DFT (r2SCAN) predicts that ordered LiBa0.5Sr0.5As0.5P0.5 (#156) has a formation energy of -1.2 eV/atom.
r²SCAN+rVV10 predicts that AgHfSe3Tl (#11) has a mean Bader basin volume (Tl) of 29.3 Å³, a mean Bader basin volume (Ag) of 18.6 Å³, a mean Bader basin volume (Hf) of 13.3 Å³ and a mean Bader basin volume (Se) of 29.6 Å³.
DFT (r2SCAN) predicts that Cl2MgO8 (#14) has a shear modulus of 22.1 GPa, a Young's modulus of 54.7 GPa, a Poisson ratio of 0.24, a density of 2.62 g/cm³, a hydrostatic bulk modulus of 32.1 GPa and a universal anisotropy index of 1.0. As measured, it has a density of 2.6 g/cm³ (anhydrous).
DFT (r2SCAN) predicts that IrNb2Zn (#47) has a mean Bader charge (Nb) of 0.88 e, a mean Bader charge (Ir) of -1.43 e and a mean Bader charge (Zn) of -0.32 e.
DFT (r2SCAN) gives GdGeHSc (#139) (remark: metallic, and in good metals electrons carry most of the heat) a bulk over shear modulus of 1.32, a longitudinal sound speed of 4.93 km/s, a transverse sound speed of 3.02 km/s, a mean sound speed of 3.34 km/s, a Debye temperature of 380 K and a minimum lattice thermal conductivity of 0.89 W/(m K).
DFT (r2SCAN) gives Ba2Bi2O5 (P4/mmm) a mean Bader charge (Ba) of 1.58 e, a mean Bader charge (Bi) of 1.79 e and a mean Bader charge (O) of -1.35 e.
DFT (r2SCAN) predicts that HfNi5 (#191) has a colour CIELAB (L*) of 83, a colour CIELAB (a*) of -1, a colour CIELAB (b*) of 4 and a colour CIELAB (C*) of 4.
GW (G₀W₀@r²SCAN) gives ordered Mg0.75Zn0.25S (#215) a calculated band gap of 4.9 eV.
r²SCAN+U gives Cd2MnO6Sb (#12) a formation energy of -1.6 eV/atom.
DFT (r2SCAN) gives Cu5Ni6Sn (#65) a sizes of spin moments (with spin-orbit coupling, Ni) of 0.13 μB and a net spin moment (with spin-orbit coupling) of 0.66 μB per formula unit.
r²SCAN+rVV10 gives LiTlHg2I6 (R-3) an electrons per atom (filled shells, Tl 6s) of 2.0, a band centre from the valence band top (filled shells, Tl 6s) of -3.77 eV, an electrons per atom (filled shells, Tl 6p) of 1.0, an electrons per atom (filled shells, Hg 5d) of 10, a band centre from the valence band top (filled shells, Hg 5d) of -6.43 eV and an electrons per atom (filled shells, I 5p) of 5.4.
DFT (r2SCAN) predicts that Y4Cu2ZnGa (R-3m) has a formation energy of -0.4 eV/atom.
DFT (r2SCAN) gives LiGeVO5 (P21/m) a quadrupole coupling size (Ge) of 16.7 MHz, a highest NQR line (Ge) of 2.62 MHz, a field gradient Vzz (V) of 4.23 ×10²¹ V/m², a field gradient's asymmetry (V) of 0.48, a quadrupole coupling size (V) of 5.32 MHz and a highest NQR line (V) of 1.11 MHz.
DFT (r2SCAN) gives ILi4N (#57) a nearest neighbours (Li–N) of 1.89 Å and a nearest neighbours (Li–I) of 2.86 Å.
DFT (r2SCAN) predicts that H6IrPbRb (#156) has a r2SCAN gap without the coupling of 2.28 eV.
DFT (r2SCAN) gives Ga5InLa6 (#71) an absorption of a small sphere in water (400 to 700 nm) of 16 μm²/μm³ and an absorption of a small sphere in water (700 to 1350 nm) of 3.4 μm²/μm³.
DFT (r2SCAN) predicts that V6GaSi (Pm-3) has an interband ε2 (3 eV) of 21 and an interband ε2 (5 eV) of 9.1.
DFT (r2SCAN) gives Al4Ca2MgPt3 (#115) a mean Bader charge (Ca) of 1.41 e, a mean Bader charge (Mg) of 1.49 e, a mean Bader charge (Pt) of -3.19 e and a mean Bader charge (Al) of 1.32 e.
DFT (r2SCAN) gives MoRu2Si (#123) (remark: metallic, and in good metals electrons carry most of the heat) a bulk over shear modulus of 1.92, a longitudinal sound speed of 7.05 km/s, a transverse sound speed of 3.90 km/s, a mean sound speed of 4.35 km/s, a Debye temperature of 545 K and a minimum lattice thermal conductivity of 1.5 W/(m K).
DFT (r2SCAN) predicts that CoPt4 (#87) has a nearest neighbours (Pt–Pt) of 2.72 Å and a nearest neighbours (Co–Pt) of 2.73 Å.
DFT (r2SCAN) predicts that GeRu5Ta2 (#55) has a states at the Fermi level per eV per atom of its element (Ta 5d) of 0.20, a states at the Fermi level per eV per atom of its element (Ru 4d) of 0.66, a states at the Fermi level per eV per atom of its element (Ge 4s) of 0.031 and a states at the Fermi level per eV per atom of its element (Ge 4p) of 0.14.
r²SCAN+rVV10 gives PSbTe2Y4 (#10) a bulk modulus of 71 GPa.
DFT (r2SCAN) predicts that S2Sc3Te2 (#12) has a mean Bader charge (Sc) of 1.71 e, a mean Bader charge (Te) of -1.11 e and a mean Bader charge (S) of -1.45 e.
DFT (r2SCAN) predicts that Ag5Eu (#191) has a unscreened plasma energy of free electrons of 5.75 eV, a least unscreened plasma energy over polarisations of 4.73 eV, a lowest plasmon of 3.36 eV, a width of clear window above plasmon of 0.00 eV, a plasmonic quality −ε1/ε2 at 633 nm of 1.7 and a sunlight absorbed by an opaque piece of 24 %.
r²SCAN shifted to the HSE06 gap gives CsNp(AsO4)2 (P-3) a refractive index at 589 nm (across c) of 1.75 and a refractive index at 589 nm (along c) of 1.80.
DFT (r2SCAN) predicts that Zr5NbRu6 (Immm) has a colour CIELAB (L*) of 77, a colour CIELAB (a*) of 1, a colour CIELAB (b*) of 0.00 and a colour CIELAB (C*) of 1.
DFT (r2SCAN) gives MgAuF6 (R-3) a nearest neighbours (Mg–F) of 1.99 Å and a nearest neighbours (Au–F) of 2.01 Å.
DFT (r2SCAN) gives Sr3Ir2O9 (R-3c) a mean spins with what they induce (Ir) of 2.65 μB.
DFT (r2SCAN) gives BBaHO3 (#14) a distance to the next valence band of 0.00 eV.
r²SCAN+U+rVV10 shifted to the HSE06 gap predicts that ClFeO2Sb (#1) has an onset of direct absorption at 1 per μm of 3.38 eV, a calculated onset above band gap of 0.16 eV, an onset of direct absorption at 10 per μm of 4.70 eV, a direct absorption at 589 nm of 0.00 per μm and an efficiency of an ideal solar cell 0.5 μm thick by direct absorption of 1.6 %.
r²SCAN+U predicts that Mn5O8 (#166) has a hole mass (in the ab plane) of 1.1 m_e and a hole mass (along c) of 3.5 m_e.
DFT (r2SCAN) predicts that N3Si3Ti4Y2 (#15) has a mean Bader charge (Y) of 1.63 e, a mean Bader charge (Ti) of 1.48 e, a mean Bader charge (Si) of -1.18 e and a mean Bader charge (N) of -1.89 e.